Simulation summary

Crystal; Case; Functional; Remark; ¹⁷O QCC (C_Q) [MHz]; EFG asymmetry parameter η
In2O3 in the amorphous state; "O atom (bonded to 3 In; 3.81 Å from the defect) at an O vacancy holding one H (charge +1; as H on metal; the missing O was bonded to 4 In; nearest metals In at 2.0 Å, In at 2.5 Å, In at 2.6 Å, In at 3.0 Å and In at 3.7 Å)"; r2SCAN; "such values missed their lab check; a learned potential made the glass"; 5.11; 0.62